Q: What does HSE give for NdHg (Pm-3m) (remark: doubtful: the run may have ended in a false, metastable or unconverged electronic or spin state)?
A: The density of states within about 0.4 eV of the Fermi level is 2.138 states/eV per atom, the spin polarisation near the Fermi level is 72.46 % and the largest spin moment on one atom is 3.817 μB.

Task: estimate the r²SCAN result for ReWTe4 (P-6m2) (superlattice with 1/1 periodicity).
Answer: density of states within about 0.4 eV of the Fermi level 0.295 states/eV per atom, spin polarisation near the Fermi level 53.60 % and largest spin moment on one atom 0.866 μB

Q: What does rev-vdW-DF2 give for PdGa (Pm-3m)?
A: The density of states within about 0.4 eV of the Fermi level is 0.350 states/eV per atom, the shear modulus (Hill average) is 24.67 GPa, the Young's modulus (Hill average) is 69.89 GPa, the elastic constant C11 is 156.3 GPa, the elastic constant C12 is 131.1 GPa and the elastic constant C44 is 38.58 GPa.

Task: estimate the r²SCAN result for UCo4Sn (F-43m).
Answer: density of states within about 0.4 eV of the Fermi level 1.203 states/eV per atom

Q: What does mBEEF give for ordered Ga0.5Al0.25In0.25O (R-3m) (superlattice with 2/2 periodicity)?
A: The density of states within about 0.4 eV of the Fermi level is 0.073 states/eV per atom.

Task: estimate the GGA-PBEsol result for SnSb (Pmma) (1 + 1 superlattice).
Answer: density of states within about 0.4 eV of the Fermi level 0.469 states/eV per atom

Task: estimate the r²SCAN result for HfTiV4Mo2N4 (Pmm2) (1 + 1 superlattice).
Answer: density of states within about 0.4 eV of the Fermi level 0.599 states/eV per atom

Task: estimate the optB88-vdW result for Ti2TaNb (P21/m) (2 + 2 superlattice).
Answer: density of states within about 0.4 eV of the Fermi level 1.466 states/eV per atom

Q: What does rVV10 give for ScNiAl2 (Cmcm)?
A: The density of states within about 0.4 eV of the Fermi level is 0.460 states/eV per atom.

Task: estimate the DFT-LDA result for Nb5Mn (Cmmm).
Answer: density of states within about 0.4 eV of the Fermi level 1.049 states/eV per atom

Q: What does LDA+SOC give for B2 IrAl (Pm-3m)?
A: The density of states within about 0.4 eV of the Fermi level is 0.359 states/eV per atom.

Task: estimate the GGA-PBEsol result for Ti2Sb (P63/mmc).
Answer: density of states within about 0.4 eV of the Fermi level 1.110 states/eV per atom

Q: What does vdW-DF give for TaNi3Al2 (P4/mmm)?
A: The density of states within about 0.4 eV of the Fermi level is 0.652 states/eV per atom.

Task: estimate the GGA-PBEsol result for ScBi (P63/mmc).
Answer: density of states within about 0.4 eV of the Fermi level 0.290 states/eV per atom

Q: What does OFR2 give for Hf2Ta2WRu (P4/mmm) (superlattice with 1/1 periodicity)?
A: The density of states within about 0.4 eV of the Fermi level is 0.934 states/eV per atom.

Task: estimate the HSE result for CoNiIr4Si4 (P-3m1) (superlattice with 2/2 periodicity).
Answer: density of states within about 0.4 eV of the Fermi level 0.249 states/eV per atom

Task: estimate the LAK result for Re2S2SeTe (P3m1).
Answer: density of states within about 0.4 eV of the Fermi level 0.755 states/eV per atom

Task: estimate the DFT-LDA result for FeCo2Ir2ZnGa2 (P4/mmm) (superlattice with 2/2 periodicity).
Answer: density of states within about 0.4 eV of the Fermi level 0.565 states/eV per atom, spin polarisation near the Fermi level -12.03 %, shear modulus (Hill average) 102.8 GPa, Young's modulus (Hill average) 270.7 GPa, elastic constant C11 401.2 GPa and elastic constant C12 139.7 GPa

Task: estimate the PBEsol+SOC result for Ba2Co3Rh3Pb4 (P6/mmm) (superlattice with 1/1 periodicity) (remark: doubtful).
Answer: density of states within about 0.4 eV of the Fermi level 0.916 states/eV per atom and largest spin moment on one atom 0.474 μB

Q: What does r²SCAN give for Nb6InSn (P-4m2) (superlattice with 2/2 periodicity) (remark: doubtful: the average over energy may be far from the value at the Fermi level itself, and can even change the other way)?
A: The density of states within about 0.4 eV of the Fermi level is 1.170 states/eV per atom.

Q: What does AM05 give for Sc3Ru2Co (P4/mmm)?
A: The density of states within about 0.4 eV of the Fermi level is 0.840 states/eV per atom.

Q: What does LAK give for SrMgPd2Si2 (P-3m1)?
A: The density of states within about 0.4 eV of the Fermi level is 0.374 states/eV per atom.

Q: What does GGA-PBEsol give for LaYN2 (P4/mmm) (3 + 3 superlattice)?
A: The density of states within about 0.4 eV of the Fermi level is 0.150 states/eV per atom.

Task: estimate the LAK result for CoNiSi2 (P21).
Answer: density of states within about 0.4 eV of the Fermi level 0.346 states/eV per atom